Simulation summary

- OsSi [Pm-3m], free-standing 0.47 nm diameter [100] nanowire, 4 atoms per repeat, as Os2Si2, 300 K, current along the wire: RPBE on rescaled r2SCAN geometries (remark: not checked against measurements; run without spin, though it may be magnetic) G_ball 3.94 G₀, ballistic Landauer conductance per cross-sectional area G/A 1.73 ×10¹⁵ S/m², per-area ballistic conductance ratio (G/A)/(G/A)_bulk 3.79, (σ/τ)/(σ/τ)_bulk at equal constant τ 1.77
- TiN [Fm-3m], free-standing 1.58 nm diameter [110] nanowire, 62 atoms per repeat, as Ti31N31, 300 K, current along the wire: RPBE on rescaled r2SCAN geometries (remark: not checked against measurements) G_ball 9.95 G₀, ballistic Landauer conductance per cross-sectional area G/A 0.385 ×10¹⁵ S/m², per-area ballistic conductance ratio (G/A)/(G/A)_bulk 0.313, (σ/τ)/(σ/τ)_bulk at equal constant τ 0.139, G↑/(G↑ + G↓) in the ballistic limit (↑ = majority spin) 46 %
- orthorhombic TiSi₂ [Cmcm, No. 63], free-standing [001] nanowire (d = 0.78 nm), 12 atoms per repeat, as Ti4Si8, 300 K, current along the wire: RPBE on rescaled r2SCAN geometries (remark: not checked against measurements) ballistic-limit conductance (chemical potential shift Δμ = -0.2 eV) 3.64 G₀, ballistic-limit conductance (chemical potential shift Δμ = -0.1 eV) 3.37 G₀, ballistic-limit conductance (chemical potential shift Δμ = +0.1 eV) 2.56 G₀, ballistic-limit conductance (chemical potential shift Δμ = +0.2 eV) 3.17 G₀
- hexagonal Ti [P6₃/mmc, No. 194], free-standing [21̄1̄0] nanowire (d = 0.47 nm), 3 atoms per repeat, 300 K, current along the wire: PBEsol on rescaled r2SCAN geometries (remark: not checked against measurements) ballistic-limit conductance (chemical potential shift Δμ = -0.2 eV) 1.83 G₀, ballistic-limit conductance (chemical potential shift Δμ = -0.1 eV) 2.57 G₀, ballistic-limit conductance (chemical potential shift Δμ = +0.1 eV) 3.32 G₀, ballistic-limit conductance (chemical potential shift Δμ = +0.2 eV) 2.45 G₀
- IrSi [Pnma], free-standing 1.33 nm diameter [010] nanowire, 32 atoms per repeat, as Ir16Si16, 300 K, current along the wire: RPBE on rescaled r2SCAN geometries (remark: not checked against measurements) ballistic-limit conductance (chemical potential shift Δμ = -0.2 eV) 10.4 G₀, ballistic-limit conductance (chemical potential shift Δμ = -0.1 eV) 10.9 G₀, ballistic-limit conductance (chemical potential shift Δμ = +0.1 eV) 11.9 G₀, ballistic-limit conductance (chemical potential shift Δμ = +0.2 eV) 11.4 G₀
- cubic Mo₃Al [Pm3̄n, No. 223], free-standing [111] nanowire (d = 0.74 nm), 24 atoms per repeat, as Al6Mo18, 300 K, current along the wire: r²SCAN (remark: not checked against measurements; magnetic here, unlike the bulk, perhaps spuriously; functionals differ widely on its moments; another spin state competes; another spin state is nearly tied, and may conduct very differently) ballistic-limit conductance (chemical potential shift Δμ = -0.2 eV) 2.76 G₀, ballistic-limit conductance (chemical potential shift Δμ = -0.1 eV) 3.22 G₀, ballistic-limit conductance (chemical potential shift Δμ = +0.1 eV) 3.63 G₀, ballistic-limit conductance (chemical potential shift Δμ = +0.2 eV) 3.29 G₀
- cubic Al₃Sc [Pm3̄m, No. 221], free-standing [100] nanowire (d = 2.53 nm), 120 atoms per repeat, as Al90Sc30, 300 K, current along the wire: PBEsol on rescaled r2SCAN geometries (remark: not checked against measurements) ballistic-limit conductance (chemical potential shift Δμ = -0.2 eV) 25.1 G₀, ballistic-limit conductance (chemical potential shift Δμ = -0.1 eV) 23.3 G₀, ballistic-limit conductance (chemical potential shift Δμ = +0.1 eV) 24.4 G₀, ballistic-limit conductance (chemical potential shift Δμ = +0.2 eV) 25.1 G₀
- Re [P63/mmc], free-standing 0.56 nm diameter [10-10] nanowire, 8 atoms per repeat, 300 K, current along the wire: r²SCAN (remark: not checked against measurements) G_ball 4.32 G₀, ballistic Landauer conductance per cross-sectional area G/A 1.36 ×10¹⁵ S/m², per-area ballistic conductance ratio (G/A)/(G/A)_bulk 1.22, (σ/τ)/(σ/τ)_bulk at equal constant τ 0.785